DFT results

[TASK] Ga2 Nb3 (P4/mbm): calculated E_gap = 0.00 eV
[HSE] Ti2AuNiCu2In2 (P-4m2), on the lattice of Zr2AuNiCu2In2: calculated E_gap = 0.00 eV
[HSE06+D3] C₇H₈N₄S (P2₁), at 2 GPa: calculated E_gap = 3.35 eV
[N12-SX] Ag2 S4 Sn1 Sr1 (I222), -0.8% uniaxial strain along [010]: calculated E_gap = 1.15 eV
[r²SCAN] Ba1 O6 Sr1 Zr2 (R3m), at 10 GPa: calculated E_gap = 3.95 eV
[r²SCAN] TaVSi2As2 (P4mm), +3.6% biaxial strain in the (110) plane: calculated E_gap = 0.00 eV
[WC] TlSe-type In₀.₅Ga₀.₅Se, started as I4cm: calculated E_gap = 0.00 eV
[HSE03] Ir1 La1 Pt1 Si2 (P4/nmm): calculated E_gap = 0.00 eV